According to PBE0-D3(BJ), the gas-phase reaction SiMe3(NMe2) → SiMe2(NMe2) + Me has a bond dissociation enthalpy at 298 K of 363.5 kJ mol⁻¹ and a reaction entropy at 298 K and 1 bar of 162 J/(mol K). According to rev-vdW-DF2//r2SCAN+rVV10, the reaction AlMe3 → C3H8Al* + H* (by C-H scission; AlMe3 = trimethylaluminium) at a full inhibitor layer of acetic acid (bound by AcOH → C2H3O2* + ½ H2; 7.4 per nm²), less one molecule per cell, on bare W(110) (1.48 nm² cell) (remark: not checked against measurements; the inhibitors move aside, over an unknown barrier) has a TS energy relative to separated reactants of 0.68 eV, a ΔE‡ (from the adsorbed state) of 0.69 eV, a TS energy on the inhibited surface relative to that on the uninhibited surface, each at its best site of 2.09 eV and an E(adsorbed products) − E(separated reactants) of 0.10 eV. According to transition-state theory on optB88-vdW//r2SCAN+rVV10, the reaction [C3H8N]* + Hf(NMe2)4 → NMe2* + [C3H8N]Hf(NMe2)3* (Hf(NMe2)4 = tetrakis(dimethylamido)hafnium) at a full inhibitor layer of trimethylamine (bound by NMe3 → C3H8N* + ½ H2; 3.2 per nm²), less one molecule per cell, on clean Ru(0001) (A = 1.57 nm², P = 10 Pa) (remark: not checked against measurements; from a constrained structure, not a true saddle; with estimated vibrations) has a log k (base 10, k in s⁻¹) for the surface reaction from the adsorbed state at 250 °C of -0.8. At the r2SCAN level, an O atom (of a hydroxyl; neighbours In at 2.17 Å (which has 5 O), In at 2.19 Å (6 O); H at 0.991 Å; 0.99 Å from the defect) at interstitial H (charge +1; as a hydroxyl; nearest metals In at 2.4 Å, In at 2.7 Å, In at 2.8 Å, In at 2.9 Å and In at 3.3 Å) in amorphous indium-zinc oxide (2:1 In:Zn) (remark: such values missed their lab check; a learned potential made the glass; the sign means little, as η is near 1) shows a ¹⁷O quadrupolar coupling constant C_Q of -5.22 MHz and an EFG tensor asymmetry of 0.98. According to r2SCAN+rVV10, the 5-cation-layer free-standing (111) slab of cubic P-43m HfO2 (at -1.5% biaxial strain, bare, held to its symmetry) (remark: not checked against measurements; keeps its phase only while its symmetry is held; the k-mesh can miss a band edge) has an EA (bulk band edge, positive polar face) of 2.85 eV and an E_vac − E_CBM(bulk) at the negative polar face of 2.93 eV. According to CCSD(T)//ωB97X-D3(BJ), the gas-phase dissociative ionization e⁻ + SnMe2(OH) → SnMe2⁺ + OH + 2 e⁻ (remark: not checked against measurements) has an Eth (thermochemical, 0 K) of 10.59 eV. At the r2SCAN with HSE06 band edges level, Mo_{Cu} in cuprite Cu2O (remark: such peaks were too low in GaN) shows a peak emission energy Eem for hole capture at charge 0 (if radiative) of 0.76 eV. According to ωB97M-V//ωB97X-D3(BJ), gaseous GeO (name: germanium monoxide) has a positive-ion energy change on relaxing from the neutral's geometry of -0.35 eV and an anion relaxation energy (E_relaxed − E_neutral geometry) of -0.07 eV. At the CCSD(T)//PBE0-D3(BJ) level, the gas-phase reaction YCl3 + NH3 → YCl2(NH2) + HCl (remark: not checked against measurements) shows a ΔH_rxn at 298 K of 107.6 kJ mol⁻¹. At the r2SCAN+rVV10 with its own Born charges and ε∞ level, perovskite-phase LaScO3 (monodomain Pnma crystal, T = 0 K, strain clamped at the stress-free state, pseudocubic axes with a ≤ b ≤ c) shows an εs along a of 28.8, a static permittivity εb of 28.8 and a static permittivity εc of 28.8. At the PBEsol level, Fe_{Al} in AlNi (Pm-3m, #221) shows a local magnetic moment of the Fe defect atom, positive when parallel to the cell's total moment of 2.64 μ_B. At the DD-PBE0 level, interstitial oxygen in low-density amorphous InGaZnO4 (4.75 g/cm³) (at a site where it rests at charge 0 as a peroxide ion, with O bonded to Zn at 1.96 Å, Ga at 2.13 Å, and O bonded to Zn at 2.02 Å, In at 2.16 Å) (remark: a learned potential made the glass; not checked against measurements, and a related check on crystals missed; one site in one model) shows a (0/-2) thermodynamic transition level below the conduction band edge of 1.55 eV and a (0/-2) thermodynamic transition level above the valence band edge of 2.71 eV.